Formula & Symmetry & System & Method & Mean distance to the nearest neighbour [Å] & Distance between the film's outermost nuclei [Å] & Shortest distance between two atoms [Å] \\
\hline
Al5Ag(10-10) surface & P-3m1 & film thickness 9.9 Å & r²SCAN & 2.715 & 9.125 & 2.663 \\
ordered Cd0.4Zn0.6S(100) surface & C2 & film thickness 4.4 Å & HSE06 & 2.303 & 3.446 & 2.176 \\